PET-OMAD-S (machine-learned potential) run on Sn7Si (R3m), -0.75% biaxial strain in the (11-20) plane finished: wavenumber of the lowest-lying optical phonon at the Brillouin zone centre (negative if imaginary) = 24.30 1/cm